When CaAuF7 (space group Imma) is calculated with r²SCAN, the theoretical density is 3.90 g/cm3, the decomposition energy (negative if stable) is 12 meV/atom and the cohesive energy of the solid is 3.36 eV per atom.